Compound & Symmetry & Functional & Volume [Å³ per atom] \\
\hline
PtCo2Rh3Al6 intermetallic & Cmmm & PET-OMat-S (machine-learned potential) & 13.1 \\